First-principles data

Task: estimate the transition-state theory on optB88-vdW//r2SCAN+rVV10 result for (cyclopentadienyl)tris(dimethylamido)zirconium adsorbed on a full inhibitor layer of butanethiol (bound by BuSH + OH* → C4H9S* + H2O; 3.3 per nm²) on amorphous HfO2 surface bearing 6.7 OH groups per nm² (in-plane cell area 1.19 nm², pressure of the gas 10 Pa) (remark: not checked against measurements; one patch of a glass that a learned potential made; with estimated vibrations).
Answer: log10 of the equilibrium fractional coverage of the molecular (non-dissociated) precursor state at 250 °C, ignoring its reactions -5.4